{"formula": "Cu2O4Sr", "sg": "Cmmm", "xc": "HSE06", "ΔEf [eV/atom]": -1.23}
{"formula": "GaAlAs2", "sg": "Pna21", "xc": "r2SCAN+rVV10", "ΔEf [eV/atom]": -0.51}